Calculated properties

Task: estimate the r2SCAN result for Co7NiSi16 in Fm-3m.
Answer: bulk modulus 196 GPa

Task: estimate the HSE06 result for orthorhombic Sc2TeSe2 in Immm.
Answer: magnetic moment 0.00 μB/atom

Q: What does G₀W₀@r²SCAN (with r²SCAN's spin-orbit coupling added) give for trigonal Mg4CdTe5 in P3m1?
A: The computed least direct gap by G0W0 with spin-orbit coupling is 2.74 eV and the computed excess of the least direct gap over the band gap by G0W0 with spin-orbit coupling is 0.00 eV.

Q: What does LDA give for tetragonal Ta3B2 in P4/mbm?
A: The formation energy is -0.71 eV/atom.

Q: What does r²SCAN+rVV10 give for rhombohedral Rb2Pt2Ge in R-3m?
A: The formation energy is -0.27 eV/atom.

Q: What does r2SCAN give for the (001) tetragonal HfPdCu surface in I4mm?
A: The surface energy is 2.09 J/m2.

Q: What does r2SCAN give for tetragonal Ti3Ge2 in P4/mbm (remark: the magnetic order is undecided)?
A: The magnetic moment is 0.00 μB/atom.

Task: estimate the r2SCAN result for orthorhombic TaNi in Cmcm.
Answer: formation energy -0.18 eV/atom

Q: What does r2SCAN give for cubic Rb2TiTeO6 in Fm-3m?
A: The magnetic moment is 0.00 μB/atom.

Task: estimate the r2SCAN result for tetragonal Hf2MoIn in P4/mmm.
Answer: bulk modulus 132 GPa

Q: What does r2SCAN give for hexagonal WRu5 in P-62m?
A: The magnetic moment is 0.00 μB/atom.

Q: What does r²SCAN+rVV10 give for orthorhombic Tb2FeC4 in Ibam (remark: 4f moments left out)?
A: The magnetic moment is 0.00 μB/atom.

Q: What does DD-RSH-CAM with spin-orbit coupling give for monoclinic BiSc3S6 in P2_1/m?
A: The computed band gap is 2.15 eV.

Task: estimate the r2SCAN result for cubic RhSbSe in P2_13.
Answer: electronic permittivity by r2SCAN 19.67

Task: estimate the r2SCAN result for the (113) monoclinic Ag8In3 surface in C2/m.
Answer: surface energy 0.71 J/m2

Task: estimate the B3LYP result for Ba7MgW8O32 in P1.
Answer: magnetic moment 0.00 μB/atom